Task: estimate the r2SCAN+rVV10 result for the (110) surface of Ag2HgSnTe2Se2 (space group C2).
Answer: surface energy 0.37 J m⁻²

Q: What does r2SCAN meta-GGA give for the (201) surface of rutile GeO2 (space group P42/mnm)?
A: The surface energy is 1.64 J m⁻².

Task: estimate the r2SCAN meta-GGA result for LiPd₂Ag₃ (131) (space group Cmmm).
Answer: surface energy 1.05 J m⁻²

Q: What does r2SCAN meta-GGA give for NdAg₆Zn₆ (011) (space group Immm)?
A: The surface energy is 1.10 J m⁻².

Task: estimate the RPBE result for ScMn₆Sn₆ (101̄3) (space group P6/mmm) (remark: perhaps lowered by a distortion).
Answer: surface energy 0.98 J m⁻²

Q: What does r2SCAN meta-GGA give for Zr₆FeGa₂ (213̄0) (space group P6̄2m)?
A: The surface energy is 1.75 J m⁻².

Task: estimate the r2SCAN+D4 result for BiGeTe₃ (0001) (space group R3̄).
Answer: surface energy 0.12 J m⁻²

Task: estimate the r2SCAN+rVV10 result for BaLaCuSe₃ (012) (space group Pnma).
Answer: surface energy 0.68 J m⁻²

Task: estimate the r2SCAN meta-GGA result for Li₂BaMg(PO₄)₂ (011̄1) (space group P3̄).
Answer: surface energy 0.79 J m⁻²

Q: What does r2SCAN meta-GGA give for Zr₅CdBi₃ (101̄0) (space group P6₃/mcm)?
A: The surface energy is 1.02 J m⁻².

Task: estimate the r2SCAN+U+rVV10 result for the (10-17) surface of pyrophanite (MnTiO3) (space group R-3).
Answer: surface energy 1.17 J m⁻²

Task: estimate the r2SCAN meta-GGA result for Ca₆Sn₂NF (221) (space group Fm3̄m) (remark: may be polar).
Answer: surface energy 0.88 J m⁻²